Q: What does GGA-PBE give for ordered Al₀.₇₅Sc₀.₂₅N (P4̄3m) (uniaxial [110] strain of +1.6%)?
A: The elastic strain energy is 1.927 meV/atom and the axial stress under uniaxial loading (tensile positive) is 3.343 GPa.

Q: What does MACE-MPA-0+D3(BJ) (machine-learned potential) give for HfSSe (P2/m) (under biaxial strain of -3% in the (100) plane)?
A: The elastic strain energy is 21.53 meV/atom and the average of the two in-plane principal stresses (tension taken as positive) is -5.370 GPa.

Q: What does MACE-MPA-0+D3(BJ) (machine-learned potential) give for ordered Sc₀.₈In₀.₂N (Immm) (under biaxial strain of +1.5% in the (001) plane)?
A: The elastic strain energy is 7.378 meV/atom and the average of the two in-plane principal stresses (tension taken as positive) is 6.721 GPa.

Task: estimate the PET-OMat-S (machine-learned potential) result for InGa₂N₃ (P6₃mc) (uniaxial [112̄0] strain of +2%).
Answer: elastic strain energy 3.572 meV/atom and axial stress under uniaxial loading (tensile positive) 4.265 GPa

Q: What does PET-OMAD-S (machine-learned potential) give for CoNiGeSi (P2₁) (uniaxial [010] strain of +1.2%)?
A: The elastic strain energy is 0.818 meV/atom and the axial stress under uniaxial loading (tensile positive) is 1.893 GPa.

Q: What does GGA-PBEsol give for Tl3SbTe3 (R3m) (+2.25% shear strain between [0001] and [11-20])?
A: The elastic strain energy is 0.494 meV/atom and the shear stress is 0.219 GPa.

Q: What does PET-OMat-S (machine-learned potential) give for cuprite (Cu₂O) (+1.5% (001) biaxial strain, out-of-plane dimension fixed)?
A: The elastic strain energy is 3.675 meV/atom and the average of the two in-plane principal stresses (tension taken as positive) is 3.010 GPa.

Q: What does MACE-MPA-0+D3(BJ) (machine-learned potential) give for a sheet of BiSb₃Se₃Te₃ (in-plane uniaxial ε = +3%, ⊥ shortest lattice translation)?
A: The elastic strain energy is 3.520 meV/atom and the uniaxial stress as force per unit width (positive for tension) is 1.225 N/m.

Q: What does PET-OMat-S (machine-learned potential) give for fluorite CdF₂ (Fm3̄m) (under biaxial strain of -1% in the (111) plane)?
A: The elastic strain energy is 0.600 meV/atom and the average of the two in-plane principal stresses (tension taken as positive) is -0.736 GPa.

Q: What does GGA-PBEsol give for ordered Ga₀.₅Al₀.₅Sb (R3m) (under biaxial strain of +2% in the (0001) plane)?
A: The elastic strain energy is 7.735 meV/atom and the average of the two in-plane principal stresses (tension taken as positive) is 2.112 GPa.

Task: estimate the GGA-PBEsol result for GeSc₂Se₂Te₂ (I4̄m2) (under biaxial strain of +1% in the (001) plane).
Answer: elastic strain energy 2.045 meV/atom and average of the two in-plane principal stresses (tension taken as positive) 1.472 GPa

Task: estimate the GGA-PBE result for a sheet of HfSn₂SSe₅ (uniaxial strain εxx = +0.5%, x ∥ shortest lattice vector).
Answer: elastic strain energy 0.189 meV/atom and uniaxial stress as force per unit width (positive for tension) 0.304 N/m

Q: What does PBEsol+D3(BJ) give for ordered RbCaAs₀.₅Sb₀.₅ (P4mm) (under biaxial strain of +1.5% in the (001) plane)?
A: The elastic strain energy is 1.762 meV/atom and the average of the two in-plane principal stresses (tension taken as positive) is 0.557 GPa.

Task: estimate the GGA-PBEsol result for cubic CsPbBr3 (Pm-3m) (+1.5% biaxial strain in the (111) plane).
Answer: elastic strain energy 1.015 meV/atom and average of the two in-plane principal stresses (tension taken as positive) 0.293 GPa

Q: What does LDA give for Si (Ia-3) (-1.5% biaxial strain in the (001) plane)?
A: The elastic strain energy is 4.920 meV/atom and the average of the two in-plane principal stresses (tension taken as positive) is -3.077 GPa.

Task: estimate the RPBE result for ordered Hf₀.₅Ti₀.₅O₂ (I4̄m2) (+3% [001] uniaxial strain, lateral dimensions fixed).
Answer: elastic strain energy 6.965 meV/atom and axial stress under uniaxial loading (tensile positive) 5.859 GPa